Simulation summary

Ta5Pt (C2/m)
functional: SevenNet-0 (machine-learned potential)
formation energy from the elements: -0.3 eV per atom

HgBe3S3Se (R3m)
functional: PET-OMAD-S (machine-learned potential)
formation energy from the elements: -0.7 eV per atom

CdGePAs (I2_12_12_1)
functional: r²SCAN+SOC
remark: doubtful: it includes the strain energy of another functional's geometry
formation energy from the elements: -0.2 eV per atom

Hf2Si (P6_3/mmc)
functional: rSCAN
remark: doubtful: it includes the strain energy of another functional's geometry
formation energy from the elements: -0.5 eV per atom
measured: Hf2Si (I4/mcm): formation enthalpy = -190 kJ/mol (298 K)

Sc2Sn (P6_3/mmc)
functional: r²SCAN+SOC
formation energy from the elements: -0.6 eV per atom

AlAuOSe (Cmme)
functional: MACE-MPA-0 (machine-learned potential)
formation energy from the elements: -1.0 eV per atom

InVO4-III
functional: PBEsol
formation energy from the elements: -2.1 eV per atom

SrCaB4C4 (I422)
functional: SG4
formation energy from the elements: -0.3 eV per atom

SiTe2 (I-42d)
functional: LDA
remark: doubtful: it relaxed to a cell whose proportions differ from the given one's by over 8%
formation energy from the elements: 0.0 eV per atom

In2Al3As4Sb (Cm)
functional: r2SCAN
formation energy from the elements: -0.5 eV per atom

Sr4Ir4AlGaSi2 (I4mm)
functional: LDA
formation energy from the elements: -0.6 eV per atom

Cu2InGaS4 (I-4)
functional: SCAN
remark: doubtful: it includes the strain energy of another functional's geometry
formation energy from the elements: -0.7 eV per atom

BaLuTe2 (P4/mmm)
functional: optB86b-vdW
remark: doubtful: it includes the strain energy of another functional's geometry
formation energy from the elements: -1.3 eV per atom

Ca4N4SeS (C2)
functional: PET-MAD-S 1.6 (machine-learned potential)
formation energy from the elements: -1.3 eV per atom

CuMgAs (P6_3mc)
functional: r2SCAN
formation energy from the elements: -0.4 eV per atom

Rh4As4Se3S (R3)
functional: HSE06
formation energy from the elements: -0.8 eV per atom

HfZrSnSe6 (P312)
functional: r2SCAN
remark: doubtful: it includes the strain energy of another functional's geometry
formation energy from the elements: -1.1 eV per atom

ZrTaSi2Te2 (Imma)
functional: SevenNet-l3i5 (machine-learned potential)
remark: doubtful: it includes the strain energy of another functional's geometry
formation energy from the elements: -0.6 eV per atom

VRh2 (Cmcm)
functional: r²SCAN+rVV10
formation energy from the elements: -0.4 eV per atom

LuPd2Ge2 (I4/mmm)
functional: OFR2
remark: doubtful: it includes the strain energy of another functional's geometry
formation energy from the elements: -0.7 eV per atom

MoIr2Al (P4/mmm)
functional: r²SCAN+rVV10
remark: doubtful: it includes the strain energy of another functional's geometry
formation energy from the elements: -0.7 eV per atom

NaAuBaSe2 (P2/c)
functional: OFR2
formation energy from the elements: -1.3 eV per atom

Mo2Pt3Ag3 (Amm2)
functional: PBEsol
formation energy from the elements: 0.2 eV per atom

Sn4GeS4Se6 (P3m1)
functional: r²SCAN+D3(BJ)
formation energy from the elements: -0.4 eV per atom